According to optPBE-vdW, NbSTe₃Zr [P3m1, No. 156] has a heat of formation of -0.78 eV/atom.